Computed values

K substituting for Ba in BaTi5O11 (barium pentatitanate) (P21/c) was studied in r2SCAN with HSE06 band edges, where its number of unpaired electrons per defect of charge +3 equals 0.00, its number of unpaired electrons per defect of charge +2 equals 1, its number of unpaired electrons per defect of charge +1 equals 0.00 and its number of unpaired electrons per defect of charge -1 equals 0.00.
A neutral Si vacancy in Nb3Si (I-4) (Si-rich) was studied in r2SCAN, where its defect formation enthalpy ΔHf equals 4.06 eV.
The (100) surface of Co2Ni3Cu (P4/mmm) (ending in half a plane of Co2Cu over 3 Ni) was studied in r2SCAN, where its Co surface-atom displacement along the outward normal, referenced to the slab center equals -0.17 Å and its Cu surface-atom displacement along the outward normal, referenced to the slab center equals -0.03 Å.
The (10-10) surface of 10H-SiC (P3m1) (ending in SiC (out of Si3C3) over Si3C3, from the bulk band edges) was studied in r2SCAN, where its ionization energy equals 5.91 eV. In the lab, SiC (cubic, F-43m) shows an ionisation energy of 7 eV (photoemission threshold).
Within r2SCAN+rVV10 with HSE06 band edges, F on O's site in o'-P2O5 (Pnma) (site 4c at 0.14 0.25 0.66, in the growth that favours it most) is found to have an E_form at the VBM (q = +1) of -2.88 eV, an E_form at the VBM (q = 0) of 1.78 eV and an E_form at the VBM (q = -1) of 6.14 eV.
Within r2SCAN, a (110)-oriented surface of PdP2 (palladium diphosphide) (C2/c) (outermost layer a half layer of Pd, subsurface P, from the bulk band edges) is found to have an ionization energy of 4.91 eV.
the (010) Cu3 Mo2 O9 surface (P-1) (outermost layer O, subsurface O and Mo) was studied in r2SCAN, where its energy of filled surface states above the top of the valence band equals 0.14 eV, its E_CBM − ESS (lowest unoccupied surface state) equals 0.23 eV and its mean tensile surface stress (τ11 + τ22)/2 equals 0.3 N/m.
The (001) surface of Ba2VS4 (P21/m) (ending in Ba over S, from the bulk band edges) was studied in HSE06, where its ionization energy equals 4.29 eV.